* ScHf3Ge4Sb4 (space group Pmm2): r2SCAN volume 20.8 Å3/atom
* Cs2Rh2NiS4 (space group Cmme), -1.6% biaxial strain in the (001) plane: r2SCAN volume 24.8 Å3/atom
* B2S2O9 (space group C2), +1% biaxial strain in the (001) plane: SevenNet-0+D3(BJ) (machine-learned potential) volume 11.0 Å3/atom
* zinc hafnium oxide (ZnHfO3) (space group R-3): PBEsol volume 11.4 Å3/atom